At the rev-vdW-DF2 level, Al(CH3)3 adsorbed on the N(CH3)2-precovered Al-terminated Al3Ti(110) surface (3.6 N(CH3)2/nm²) (1.4 nm² cell) (remark: this method missed its lab check on clean surfaces; an adsorbed state may be short-lived; it may split as it lands) shows an adsorption energy ΔE_ads (exothermic negative) of -0.51 eV.
According to transition-state theory on PBEsol with r2SCAN+rVV10's prefactor, a single Mg adatom on Ir(111) (remark: the same calculation in r2SCAN+rVV10 missed its lab check on barriers) has a per-path rate constant for hopping in the lowest-barrier direction at 25 °C of 3.2e+10 s⁻¹ and a per-path rate constant for hopping in the lowest-barrier direction at 100 °C of 8.1e+10 s⁻¹.
According to transition-state theory on rev-vdW-DF2 with r2SCAN+rVV10's prefactor, an isolated Ru atom adsorbed on 1L-WSe2 at +1.5% biaxial strain (remark: the same calculation in r2SCAN+rVV10 missed its lab check on barriers) has a per-path rate constant for hopping in the lowest-barrier direction at 25 °C of 9e-06 s⁻¹, a per-path rate constant for hopping in the lowest-barrier direction at 100 °C of 0.042 s⁻¹, a per-path rate constant for hopping in the lowest-barrier direction at 250 °C of 650 s⁻¹ and a per-path rate constant for hopping in the lowest-barrier direction at 400 °C of 140000 s⁻¹.
According to HSE06 on r2SCAN geometries, a Zn atom (bonded to 4 O; 3.68 Å from the defect) at an O vacancy holding two H (charge +2; as one H on metal and a hydroxyl; the missing O was bonded to 2 In and 2 Zn; nearest metals In at 1.9 Å, Zn at 2.1 Å, Zn at 2.2 Å, Ga at 3.1 Å and In at 3.2 Å) in a-InGaZnO (In:Ga:Zn = 1:1:4) (remark: such values missed their lab check; a learned potential made the glass) has a ⁶⁷Zn quadrupole coupling C_Q (eQV_zz/h) of 17.8 MHz.
According to r2SCAN, the Ga-H pair (Ga_Ti–H_i) in rutile TiO2 (P4_2/mnm, No. 136) (charge 0, C1 symmetry, local vibrational mode: the highest of 2, mainly a stretch of O-H) (remark: the perfect host has unstable modes in r2SCAN) has a harmonic vibrational wavenumber of 3538 cm-1, a harmonic wavenumber with deuterium substituted for the hydrogen atom of the defect of 2574 cm-1 and a harmonic frequency ω with an O atom 0.98 Å away from the defect's H labeled as ¹⁸O instead of ¹⁶O of 3527 cm-1.
According to r2SCAN-D4//ωB97X-D3(BJ), the gas-phase dissociative electron attachment e⁻ + CrO2(OiPr)2 → CrO(OiPr)2⁻ + O (remark: not checked against measurements; the double hybrid and the other functionals disagree) has a 0 K thermochemical threshold energy of 3.99 eV.
According to r2SCAN ΔSCF on r2SCAN+rVV10 geometries, an Al atom (bonded to 3 H and N, and to O of the surface) of intact adsorbed AlH3(NMe3) on hydroxylated α-Al2O3(0001), with 15.3 bridging OH per nm² (coverage 0.73 per nm²) (remark: its lab check passed, but had no case like this) has an Al 2p3/2 binding energy shift relative to the substrate peak of -0.12 eV, an initial-state Al 2p3/2 chemical shift referenced to the substrate signal of 0.01 eV and a final-state term of ΔE_B(Al 2p3/2) relative to the substrate peak of -0.13 eV.
According to PBE0-D3(BJ) on r2SCAN+rVV10 geometries, the reaction Si-CH3 + CH3OH → Si-OCH3 + CH4 of one molecule with one Si-CH3 bond in porous methylated silica glass (SiCOH) containing two CH3 groups per three Si (modeled by Si27C18O45H54) (at one 1.85 Å bond picked for a low product, with the attacked Si bonded to 3 O and 1 C, and the leaving C to 3 H and 1 Si at angles of 111°, 111° and 112° to the bond) (remark: barely checked against measurements; the glass is a bond-switching model; probably about 0.2 eV too low, to judge by coupled cluster on molecules) has a saddle-point energy (isolated molecule + pristine glass taken as zero) of 1.95 eV and an activation barrier ΔE‡ referenced to the molecule's most stable precursor state at the bond of 2.37 eV.
According to transition-state theory with Eckart tunneling on PBE0-D3(BJ)//ωB97X-D3(BJ), the gas-phase silylation Ni(CH2CHCH2)Cp + Si2Cl6 → Ni(SiCl3)Cp + SiCl3CH2CHCH2 (remark: not checked against measurements; needs a change of spin, so may be far slower; another path, which needs no crossing of spins, may set the rate; a far lower saddle may exist) has a log10 of the HPL rate coefficient (cm³ molecule⁻¹ s⁻¹) on the triplet PES at 100 °C of -27.2, a log10 of the HPL rate coefficient (cm³ molecule⁻¹ s⁻¹) on the triplet PES at 200 °C of -24.6, a log10 of the HPL rate coefficient (cm³ molecule⁻¹ s⁻¹) on the triplet PES at 300 °C of -22.9 and a log10 of the HPL rate coefficient (cm³ molecule⁻¹ s⁻¹) on the triplet PES at 400 °C of -21.7.
At the PBEsol ΔSCF on HSE06 geometries level, an N atom (bonded to 4 Ga at 1.92 to 2.00 Å; 2.0 Å from the defect's centre; 1.5 Å into the GaN from the interface at the Ga face (0001) of GaN) at a Ga dangling bond (backed by three N) (charge 0; spin moment 1 μB; 0.8 Å into the GaN from the interface at the Ga face (0001) of GaN) in a stack of Al2SiO5 on GaN(0001) (remark: atoms' shifts narrowly missed their lab check; one small model of the interface) shows a ΔE_init(N 1s) relative to the mean binding energy inside defect-free GaN of 0.07 eV and a core-hole screening term in the nitrogen 1s photoemission shift from the mean line inside the GaN before the defect is introduced of -0.05 eV.
At the r2SCAN+rVV10 level, Al0.75Sc0.25N:O in the held-flat layered hexagonal structure, O on 6.25% of anion sites, compensating cation vacancies on 2.08% of cation sites (clamped to the wurtzite phase's (0001) plane at -3% biaxial strain, one quasi-random Al35Sc12N45O3 cell) (remark: the same calculation in HSE06 missed its lab check) shows a calculated band gap (counting any defect levels) of 2.41 eV.
At the r2SCAN molecular dynamics level, the recoil ejection of S from the surface of initially clean Cu(110) with 8.4 S atoms added per nm² (kick along the outward normal to the S atom, which has 4 S-Cu bonds to the surface and is outermost, 0.72 nm² cell at 0 K) (remark: this method missed its lab check on differences between elements' cohesive energies) shows a threshold recoil energy of 6.13 eV and a threshold recoil energy as a multiple of the removal energy without relaxation of 1.26.
According to binary-encounter-Bethe (BEB) theory on G0W0 levels//ωB97X-D3(BJ), gaseous RuCl2(NH2) (name: amidodichlororuthenium) (remark: not checked against measurements) has a total ionization cross section at an incident electron energy of 10 eV of 0.167 Å², a total ionization cross section at an incident electron energy of 12 eV of 0.884 Å², a total ionization cross section at an incident electron energy of 15 eV of 3.21 Å², a total ionization cross section at an incident electron energy of 20 eV of 6.87 Å², a total ionization cross section at an incident electron energy of 30 eV of 11.6 Å² and a total ionization cross section at an incident electron energy of 50 eV of 15.2 Å².
According to DD-r2SCAN + one-dimensional multiphonon theory with HSE06 coupling, the Sn-F pair (Sn_Ga–F_i) in ZnGaInO4 (P2/m, No. 10) (with its cations ordered, net spin 1 μB at charge +1 and 0 μB at charge 0) (remark: one vibration describes it poorly; from an extrapolated curve; other routes probably dominate; such values missed their lab check badly, and real capture can be far faster) has a direct multiphonon-emission cross section for valence-band hole capture at 300 K, q = 0 of 7.2e-17 cm².
According to RPBE on rescaled r2SCAN geometries, Ar_i diffusion in RhSi (Pnma, No. 62) (at rest Ar takes a site of Si and pushes that atom out) (remark: not checked against measurements; the small cell strains the interstitial, raising its energy; the small cell strains the saddle, raising its energy; a lower path may have been missed) has a migration energy for three-dimensional diffusion excluding zero-point energy of 1.56 eV and a 3D diffusion barrier with r2SCAN zero-point correction of 1.54 eV.
According to RPBE//r2SCAN+rVV10, the reaction Mg-O-H* + SiMe3(NMe2) → Mg-O-SiMe3* + HNMe2 (next cycle's ligand exchange; following O-H* + MgCp2 → O-Mg(C5H5)* + CpH and then O-Mg(C5H5)* + H2O → O-Mg(OH)* + CpH; the grafted Mg is bonded to two O and one OH of the surface) on OH-terminated α-cristobalite SiO2(101) with 4.9 OH nm⁻² as single silanols (1.63 nm² cell) (remark: r2SCAN+rVV10 missed its lab check on barriers; a higher saddle may lie on the way; the reference surface relaxed to a lower form; the saddle covers only part of the step; the starting fragment isn't quite the equation's) has an activation energy from the adsorbed state of 0.83 eV and a TS energy relative to isolated reactants of 0.56 eV.
According to rev-vdW-DF2, the decomposition Mo((CH3)3CN)2(N(CH3)2)2(a) → Mo(CH3C(CH2)(CH3)N)((CH3)3CN)(N(CH3)2)2(a) + H(a) on pre-covered Mo(321), 9.0 NH nm⁻² (1.67 nm² cell) (remark: this method missed its lab check on clean surfaces' barriers; the layer rearranges into a higher form than its reference, and a lower one may exist; it may split as it lands; the barrier may be far too high, as the path may not begin at the reactant's lowest pose; the search may have missed a lower arrangement of the layer) has a barrier height from the adsorbed reactant to the transition state of 2.22 eV.
At the r2SCAN level, rutile GeO2 (P42/mnm) doped with Ce on 6.25% of the Ge sites (2.2×10²¹ cm⁻³) (periodic array of neutral dopants, at the undoped r2SCAN lattice, site symmetry mmm, no spin-orbit coupling) (remark: the same calculation in HSE06 missed its lab check; another form is close in energy, and other methods may prefer it; other states lie between the host-like edges) shows a calculated doping-induced change in the separation of the host-like conduction and valence band edges of 0.361 eV.
According to HSE06, C on Si's site next to Ge on Si's site in β-Si3N4 (P63/m) (charge +1, spin 1/2, about C1 symmetry, nucleus: Si with 4 N at 1.72 to 1.74 Å, 3.34 Å from the atom with the most spin) (remark: the isotropic part lacks core polarization) has an A_iso(²⁹Si) of 3.43 MHz and an anisotropic part b of the silicon-29 hyperfine interaction (where A∥ = a + 2b) of -0.60 MHz.
According to LAK on r2SCAN geometries, an O atom (bonded to 4 In; 3.51 Å from the defect) at an O vacancy (charge 0; the missing O was bonded to 2 In and 1 Ga; nearest metals In at 1.6 Å, Ga at 1.7 Å, In at 2.6 Å, In at 3.3 Å and In at 3.6 Å) in amorphous In-Ga oxide (In:Ga = 2:1) (remark: such values missed their lab check; a learned potential made the glass) has a ¹⁷O NMR quadrupolar coupling parameter C_Q of -1.73 MHz.
At the r2SCAN+rVV10 level, Zr replacing Mg in ordered Mg0.5Zn0.5Se (P-4m2, No. 115) (an ordered alloy) shows a Bader charge of the Zr atom in charge state +2 of 2.02 e, a Bader charge of the Zr atom in charge state +1 of 1.74 e and a Bader charge of the Zr atom in charge state 0 of 1.42 e.
According to HSE06//r2SCAN+rVV10, an isolated Cr adatom on the bare GaN(10-10) surface (remark: the same calculation in r2SCAN+rVV10 missed its lab check on barriers; the adatom is metastable, as it's lower once it enters or rearranges the surface; assumes that the spin changes freely along the path) has a minimum activation energy for surface diffusion by hopping of 0.497 eV and a hopping diffusion barrier along the second easiest direction of 1.221 eV.
At the rev-vdW-DF2//r2SCAN+rVV10 level, the ligand transfer F* + SiHCl(CH3)2 → Cl* + SiHF(CH3)2, which hands Cl to a top Sn atom (originally bonded to 5 O and 1 F) on fluorinated rutile SnO2(110) (9.3 F/nm²) (1.29 nm² cell) (remark: r2SCAN+rVV10 missed its lab check on barriers; a lower path may exist; sensitive to the slab's thickness) shows an activation energy from the adsorbed state of 1.08 eV, a transition state energy with respect to the separated reactants of 0.62 eV, a reverse activation energy from the adsorbed products of 1.64 eV and a maximum energy climb along the path through desorption, from any state to a later one of 1.08 eV.
At the r2SCAN+rVV10 level, the reaction Si-H + HCl → Si-Cl + H2 of one molecule with one Si-H bond in a-SiCN:H with 21 at.% H (modeled as Si46N32C26H28) (at one 1.49 Å bond picked for a low transition state, with the attacked Si bonded to 1 H and 3 C, and the leaving H to 1 Si, with the molecule beside it, before it reacts) (remark: the glass is a bond-switching model) shows an attacked-Si Bader charge of 2.73 e, a q_Bader(leaving H) of -0.65 e, a partial charge (Bader) on the molecule's Cl of -0.42 e and a q_Bader(transferred H) of 0.34 e.
According to HSE06-D3(BJ)//r2SCAN+rVV10, the etch step F2(g) → F (on a further I) + F (on a further I), with none of the surface's bonds parted, and I-I formed (the first reaction of F2 near the Si-Si dimer bond of (*Si)2(*SiI)SiI) on I/Si(100)-(2×1) with I-Si-Si-I dimers (1.18 nm² cell) (remark: not checked against measurements; includes the strain of a crowded layer) has a product energy minus the sum of the isolated reactant energies of -1.14 eV.
At the ωB97M-V/SMD//B3LYP-D4 level, the aqueous oxidation of the Si-B bond of SiH2(OH)-BH3⁻ (a cluster model of boron-doped silicon) by H2O2 with NH3 (3 further explicit waters, etchant at 1 mol/L, its parts already together, an alternative to the lowest path found, multistep oxidation) (remark: this method missed its lab check) shows a ΔG‡ at 25 °C (maximum rise in G from the reactants or any prior minimum) of 111.6 kJ/mol.
At the r2SCAN level, N replacing S in 2H-MoS2 (2H polytype, at the measured lattice, charge -1, C3v symmetry, local vibrational mode: the 3rd highest of 3, mostly of atoms other than the defect's N, in a phonon gap) (remark: its lab check passed, but had no case like this) shows a harmonic vibrational wavenumber of 260 cm-1.
According to TASK, near-interface Ge_Ga in an a-HfO2/a-InGaZnO4 stack (2.9 Å into the amorphous InGaZnO4 from interface 1) (remark: one site in one model; shallow levels aren't counted) has a most stable charge state over the full E_F range of the a-InGaZnO4 bandgap of 1 e.
According to PBEsol on HSE06 geometries, the Ga-O pair (Ga_Si–O_i) in 4H-SiC (P6_3mc, No. 186) (4H polytype, charge 0, spin 1/2, on the quasi-cubic site of Si, about Cs symmetry, nucleus: C with 3 Si at 1.86 to 1.88 Å and 1 Ga at 1.96 Å, 3.11 Å from the atom with the most spin) has an isotropic HFCC for ¹³C of 28.1 MHz, a dipolar ¹³C hyperfine coupling constant T (A∥ = a_iso + 2T) of 5.27 MHz and an atomic spin population (Voronoi partitioning) of 0.053 electrons.
According to rev-vdW-DF2, an adsorbed Pd6 cluster on the basal plane of monolayer 1T-HfS2 (unreacted with the surface) (remark: the same calculation in r2SCAN+rVV10 missed its lab check; a larger cell may hold a lower, longer shape) has an energy of the heaped or upright form relative to the flat-lying form of 0.17 eV.
At the binary-encounter-Bethe (BEB) theory on G0W0 levels//ωB97X-D3(BJ) level, gaseous Ru(PhEt)(dmbd) (name: (2,3-dimethylbutadiene)(ethylbenzene)ruthenium) (remark: not checked against measurements) shows a peak electron-impact total ionization cross section (TICS) of 45.9 Å² and an E(σ_max) for electron-impact ionization of 70 eV.
At the RPBE//rev-vdW-DF2 level, the dissociation of Mo(NH2)(HI)I2* into Mo(NH2)I2* and HI* on Mo/N-terminated β-Mo2N(001) (remark: close to its periodic image, so may depend on the cell's size) shows a barrier height from the adsorbed reactant to the transition state of 0.10 eV.